Computed values

With HSE06, we obtain for BiPb2YO6 in C2/m (in the YPb2SbO6 lattice) a calculated energy gap of 2.8 eV.

Calculations on AlPSe4 in I-4 with GGA-PBEsol yield a static dielectric constant κ of 10.

With PET-OMat-S (machine-learned potential), we obtain for Hg3Cd3Se5Te in P3m1 (-1.5% isotropic strain within the (10-10) plane) an energy difference ΔE with respect to the unstrained lattice of 2.676 meV atom⁻¹ and a direction-averaged in-plane stress σip (positive for tension) of -0.935 GPa.

Calculations on NaBaAgSnTe4 in I-4 with GGA-PBEsol yield an enthalpy of formation of -0.7 eV/atom.